Compound  Space group  System  Functional  Volume [Å³ per atom]
Zr3Ni5Si8  Pmm2  at 2 GPa  vdW-DF  14.6